Calculated properties

GGA-PBEsol gives Zr2NbN3 (P-3m1) (remark: doubtful: it includes the strain energy of another functional's geometry) a formation energy of -1.92 eV per atom. GGA-PBE predicts that a sheet of Y4C4I3Br (remark: doubtful: it includes the strain energy of another functional's geometry) has a formation energy of -1.03 eV per atom. r²SCAN predicts that In1 N3 Y2 (Pmmm) (remark: doubtful: it includes the strain energy of another functional's geometry) has a formation energy of -1.31 eV per atom. GGA-PBEsol predicts that ZrTiSe3S (Amm2) has a formation energy of -1.14 eV per atom. DFT-LDA gives a sheet of Ni2Ga2S4BrCl3 (remark: doubtful: it includes the strain energy of another functional's geometry) a formation energy of -0.73 eV per atom. Experiment gives RuTe2 (Pa-3) a formation enthalpy of -179 kJ/mol (pyrite type, 298 K). PET-OMat-S (machine-learned potential) gives pyrite-type ruthenium ditelluride a formation energy of -0.32 eV per atom. GGA-PBEsol predicts that LiS (lithium disulfide) (P63/mmc) has a formation energy of -0.97 eV per atom. DFT-LDA predicts that Nb3 O8 Ta1 (Cmmm) (remark: doubtful: it includes the strain energy of another functional's geometry) has a formation energy of -2.97 eV per atom. PBE+D3(BJ) predicts that S1 Se3 Sn1 V1 (Cm) has a formation energy of -0.50 eV per atom. PET-OMat-S (machine-learned potential) predicts that a 2D form of 1T-titanium diselenide (number of layers: 1) (remark: doubtful: it includes the strain energy of another functional's geometry) has a formation energy of -1.11 eV per atom. vdW-DF gives Al3 Ga2 In3 P8 (Cm) a formation energy of -0.48 eV per atom. r2SCAN+D3(BJ) gives InAlO3 (R32) a formation energy of -2.52 eV per atom.